With binary-encounter-Bethe (BEB) theory on G0W0 levels//ωB97X-D3(BJ), we obtain for gaseous Ru(cod)(CO)2 (name: dicarbonyl(1,5-cyclooctadiene)ruthenium) (remark: not checked against measurements) a σ_ion (total, electron impact, 50 eV) of 33.0 Å², a σ_ion (total, electron impact, 70 eV) of 34.9 Å², a σ_ion (total, electron impact, 100 eV) of 34.1 Å², a σ_ion (total, electron impact, 200 eV) of 27.3 Å², a σ_ion (total, electron impact, 500 eV) of 16.2 Å² and a σ_ion (total, electron impact, 1000 eV) of 9.85 Å².
With binary-encounter-Bethe (BEB) theory on G0W0 levels//ωB97X-D3(BJ), we obtain for gaseous ScF2 (name: scandium difluoride) (remark: not checked against measurements) a σ_ion (total, electron impact, 50 eV) of 5.56 Å², a σ_ion (total, electron impact, 70 eV) of 6.17 Å², a σ_ion (total, electron impact, 100 eV) of 6.35 Å², a σ_ion (total, electron impact, 200 eV) of 5.56 Å², a σ_ion (total, electron impact, 500 eV) of 3.56 Å² and a σ_ion (total, electron impact, 1000 eV) of 2.24 Å².
With binary-encounter-Bethe (BEB) theory on G0W0 levels//ωB97X-D3(BJ), we obtain for gaseous Zr(OiPr)3 (name: triisopropoxozirconium) (remark: not checked against measurements) a σ_ion (total, electron impact, 50 eV) of 35.3 Å², a σ_ion (total, electron impact, 70 eV) of 37.4 Å², a σ_ion (total, electron impact, 100 eV) of 36.6 Å², a σ_ion (total, electron impact, 200 eV) of 29.3 Å², a σ_ion (total, electron impact, 500 eV) of 17.3 Å² and a σ_ion (total, electron impact, 1000 eV) of 10.5 Å².
Calculations on gaseous Ru(dmae) (name: (2-dimethylaminoethoxo)ruthenium) with binary-encounter-Bethe (BEB) theory on G0W0 levels//ωB97X-D3(BJ) (remark: not checked against measurements; a ground state's spin is unsure) yield a σ_ion (total, electron impact, 50 eV) of 25.4 Å², a σ_ion (total, electron impact, 70 eV) of 26.5 Å², a σ_ion (total, electron impact, 100 eV) of 25.6 Å², a σ_ion (total, electron impact, 200 eV) of 20.3 Å², a σ_ion (total, electron impact, 500 eV) of 12.0 Å² and a σ_ion (total, electron impact, 1000 eV) of 7.25 Å².
With binary-encounter-Bethe (BEB) theory on G0W0 levels//ωB97X-D3(BJ), we obtain for gaseous Al(AsH3) (name: (arsine)aluminium) (remark: not checked against measurements) a σ_ion (total, electron impact, 50 eV) of 11.0 Å², a σ_ion (total, electron impact, 70 eV) of 10.3 Å², a σ_ion (total, electron impact, 100 eV) of 9.11 Å², a σ_ion (total, electron impact, 200 eV) of 6.32 Å², a σ_ion (total, electron impact, 500 eV) of 3.36 Å² and a σ_ion (total, electron impact, 1000 eV) of 1.95 Å².
With binary-encounter-Bethe (BEB) theory on Hartree-Fock orbitals with an ωB97M-V threshold, we obtain for gaseous W(CO)4(NCMe) (name: (acetonitrile)tetracarbonyltungsten) (remark: not checked against measurements) a σ_ion (total, electron impact, 50 eV) of 18.7 Å², a σ_ion (total, electron impact, 70 eV) of 20.6 Å², a σ_ion (total, electron impact, 100 eV) of 20.7 Å², a σ_ion (total, electron impact, 200 eV) of 17.3 Å², a σ_ion (total, electron impact, 500 eV) of 10.6 Å² and a σ_ion (total, electron impact, 1000 eV) of 6.57 Å².
With binary-encounter-Bethe (BEB) theory on Hartree-Fock orbitals with an ωB97M-V threshold, we obtain for gaseous Sn(MeCp)2 (name: bis(methylcyclopentadienyl)tin) (remark: not checked against measurements) a σ_ion (total, electron impact, 50 eV) of 30.5 Å², a σ_ion (total, electron impact, 70 eV) of 31.7 Å², a σ_ion (total, electron impact, 100 eV) of 30.4 Å², a σ_ion (total, electron impact, 200 eV) of 23.6 Å², a σ_ion (total, electron impact, 500 eV) of 13.6 Å² and a σ_ion (total, electron impact, 1000 eV) of 8.19 Å².
Calculations on gaseous Te(NH2)(OtBu) (name: amido(tert-butoxo)tellurium) with binary-encounter-Bethe (BEB) theory on G0W0 levels//ωB97X-D3(BJ) (remark: not checked against measurements) yield a σ_ion (total, electron impact, 50 eV) of 20.7 Å², a σ_ion (total, electron impact, 70 eV) of 21.6 Å², a σ_ion (total, electron impact, 100 eV) of 20.8 Å², a σ_ion (total, electron impact, 200 eV) of 16.3 Å², a σ_ion (total, electron impact, 500 eV) of 9.48 Å² and a σ_ion (total, electron impact, 1000 eV) of 5.72 Å².